DFT results

Formula  Case  Theory  Remark  Peak cross-section of the O K-edge absorption (1st of 2 peaks) [Mb]  Peak cross-section of the O K-edge absorption (2nd of 2 peaks) [Mb]
amorphous InGaZnO4  O atom (neighbours Ga at 1.80 Å (which has 4 O), Ga at 1.92 Å (5 O), In at 2.05 Å (6 O); 3.41 Å from the defect) at an O vacancy (charge +2; the missing O was bonded to 2 Ga and 1 Zn; nearest metals Ga at 2.3 Å, Zn at 2.6 Å, Ga at 3.0 Å, Ga at 3.4 Å and Zn at 3.4 Å), 1 eV broadening, energy scale calibrated to ZnO's measured peak  r2SCAN with a full core hole  not checked against measurements; a learned potential made the glass  1.00  1.10